DFT results

formula; symmetry; case; method; elastic tensor component C33 [GPa]; elastic tensor component C44 [GPa]; Poisson's ratio νH in the Hill approximation; speed of sound (longitudinal, polycrystalline) [km s⁻¹]; shear sound speed (polycrystalline) [km s⁻¹]; Debye temperature from elastic wave velocities [K]; experiment
tetragonal ordered Ti2Mo0.5W0.5Ni; No. 123; -; PBEsol; 284.8; 55.87; 0.354; 5.501; 2.615; 360.7; -
chalcopyrite zinc germanium diarsenide; -; 0.5 GPa; PBEsol; 106.7; 52.52; 0.261; 4.814; 2.738; 322.1; ZnGeAs2 (I-42d) at ambient pressure: transverse speed of sound = 2.73 km/s, Debye temperature = 263 K (from elastic constants)